Calculated properties

formula & system & method & remark & result \\
\hline
hydroxylated monoclinic HfO2(-111), with 2.3 terminal OH and 2.3 bridging OH per nm², after replacing 4.6 OH per nm² by Br & reaction OH(surface) + 1/2 Br2(g) → Br(surface) + 1/2 O2(g) + 1/2 H2(g), 1.31 nm² cell & HSE06//r2SCAN+rVV10 & not checked against measurements & mean reaction energy (from zero up to this coverage) 1.82 eV \\
bare buckled-dimer Si(100), p(2×2) cell, following HF adsorption to 1.7 × 10¹⁴ molecules cm⁻² & reaction HF(g) → HF(surface, split or whole), 1.18 nm² surface cell & RPBE//r2SCAN+rVV10 & r2SCAN+rVV10 missed its lab check on metals & mean reaction energy (from zero up to this coverage) -2.56 eV; mean reaction energy (from 0.8 per nm² up to this coverage) -2.60 eV \\
initially bare Si0.5Ge0.5(100), with buckled dimers (p(2×2)), after adsorbing 4.9 F per nm² & reaction 1/2 F2(g) → F(surface), 1.23 nm² cell & r2SCAN+rVV10 & this method missed its lab check on metals; a rebuilt layer, which a real surface needn't reach; one random arrangement of the alloy & mean reaction energy (from zero up to this coverage) -4.49 eV; mean reaction energy (from 3.3 per nm² up to this coverage) -4.12 eV \\
initially bare Cu(111), after adsorbing 9.1 S per nm² & reaction 1/2 S2(g) → S(surface), 0.66 nm² cell & r2SCAN+rVV10 & this method missed its lab check; a rebuilt layer, which a real surface needn't reach & mean reaction energy (from zero up to this coverage) -1.85 eV; mean reaction energy (from 6.1 per nm² up to this coverage) -1.17 eV \\
S/Al(110) with 4.4 S atoms nm⁻² adsorbed on the originally clean surface & reaction H2S(g) → S(surface) + H2(g), 0.90 nm² surface cell & r2SCAN+rVV10 & this method missed its lab check; a rebuilt layer, which a real surface needn't reach & mean reaction energy (from zero up to this coverage) -1.87 eV \\
initially clean β-Si$_3$N$_4$(10-10) surface after adsorption of 4.5 HF molecules per nm² & reaction HF(g) → HF(surface, split or whole), 1.32 nm² surface cell & HSE06//r2SCAN+rVV10 & not checked against measurements; a rebuilt layer, which a real surface needn't reach & mean reaction energy (from zero up to this coverage) -4.53 eV; mean reaction energy (from 3.0 per nm² up to this coverage) -4.22 eV \\
O/W(110) with 28.3 O atoms nm⁻² adsorbed on the originally clean surface & reaction O(g) → O(surface), 0.85 nm² surface cell & RPBE//r2SCAN+rVV10 & r2SCAN+rVV10 missed its lab check; a rebuilt layer, which a real surface needn't reach & mean reaction energy (from zero up to this coverage) -5.80 eV \\
fluorine-exchanged hydroxylated α-Al$_2$O$_3$(0001) (15.3 bridging OH nm⁻², 15.3 nm⁻² of them replaced by F) & reaction OH(surface) + HF(g) → F(surface) + H2O(g), 1.37 nm² surface cell & r2SCAN+rVV10 & not checked against measurements & mean reaction energy (from zero up to this coverage) -0.47 eV; mean reaction energy (from 10.2 per nm² up to this coverage) -0.30 eV \\